Co1 O5 Sr1 Ta1 [C2/c] was studied in r²SCAN+U, where its magnitude of CQ(Co) equals 150 MHz, its frequency of the uppermost Co NQR line equals 31.8 MHz, its principal component of the electric field gradient at the tantalum site equals -10.7 ×10²¹ V/m², its (Vxx − Vyy)/Vzz at the Ta site equals 0.35, its magnitude of CQ(Ta) equals 824 MHz and its frequency of the uppermost Ta NQR line equals 174 MHz.
Mg1 Mo1 Nb1 O6 [P42nm] was studied in r²SCAN+U, where its magnitude of CQ(Nb) equals 72.5 MHz, its frequency of the uppermost Nb NQR line equals 11.2 MHz, its principal component of the electric field gradient at the molybdenum site equals 1.47 ×10²¹ V/m², its (Vxx − Vyy)/Vzz at the Mo site equals 0.80, its magnitude of CQ(Mo) equals 0.782 MHz and its frequency of the uppermost Mo NQR line equals 0.214 MHz.
Rh2 W1 Zn1 [P4/mmm] was studied in r2SCAN, where its magnitude of CQ(Zn) equals 0.125 MHz and its frequency of the uppermost Zn NQR line equals 0.038 MHz.
Within r²SCAN+U, Ga1 Li2 Mn3 O8 [C2/m] is found to have a magnitude of CQ(Ga) of 15.9 MHz and a frequency of the uppermost Ga NQR line of 8.52 MHz.
La8NiIn3 [P63mc] was studied in r2SCAN, where its magnitude of CQ(In) equals 61.5 MHz and its frequency of the uppermost In NQR line equals 10.2 MHz.
Within r2SCAN, Mo1 Nb1 W6 [Cmmm] is found to have a magnitude of CQ(Mo) of 1.23 MHz and a frequency of the uppermost Mo NQR line of 0.369 MHz.
As2 La1 O2 Pd2 Pu1 [P4mm] was studied in r2SCAN, where its magnitude of CQ(O) equals 0.914 MHz and its frequency of the uppermost O NQR line equals 0.254 MHz.
Within r2SCAN, Be1 K1 Sc1 Se3 [Cmcm] is found to have a magnitude of CQ(Be) of 0.342 MHz, a frequency of the uppermost Be NQR line of 0.182 MHz, a principal component of the electric field gradient at the scandium site of 2.11 ×10²¹ V/m², a (Vxx − Vyy)/Vzz at the Sc site of 0.16, a magnitude of CQ(Sc) of 11.2 MHz and a frequency of the uppermost Sc NQR line of 2.40 MHz.
B2 Ni1 Rh5 Sc2 [P4/mbm] was studied in r2SCAN, where its magnitude of CQ(Ni) equals 32.0 MHz, its frequency of the uppermost Ni NQR line equals 16.0 MHz, its principal component of the electric field gradient at the boron site equals 0.30 ×10²¹ V/m², its (Vxx − Vyy)/Vzz at the B site equals 0.46, its magnitude of CQ(B) equals 0.298 MHz and its frequency of the uppermost B NQR line equals 0.154 MHz.
Mg1 Ni1 Sc4 [F-43m] was studied in r2SCAN, where its magnitude of CQ(Ni) equals 31.6 MHz and its frequency of the uppermost Ni NQR line equals 15.8 MHz.
Within r2SCAN, trigonal NaLiSO4 is found to have a magnitude of CQ(Li) of 0.113 MHz and a frequency of the uppermost Li NQR line of 0.064 MHz.
Ca1 In1 Mg1 Sn1 [Pmmm] was studied in r2SCAN, where its magnitude of CQ(Mg) equals 0.998 MHz, its frequency of the uppermost Mg NQR line equals 0.294 MHz, its principal component of the electric field gradient at the indium site equals -9.44 ×10²¹ V/m², its (Vxx − Vyy)/Vzz at the In site equals 0.40, its magnitude of CQ(In) equals 176 MHz and its frequency of the uppermost In NQR line equals 29.0 MHz.